Computed values

| Compound | Case | Theory | Remark | Result |
|---|---|---|---|---|
| (0001)-oriented corundum-type gallium oxide surface | film thickness 13.4 Å | PBE | doubtful: it includes the strain energy of another functional's geometry | specific surface energy 1.0 J/m2 |
| (101̄0)-oriented Na3As-type lithium phosphide surface | film thickness 10.9 Å | PBE | - | VBM depth below vacuum 3.9 eV |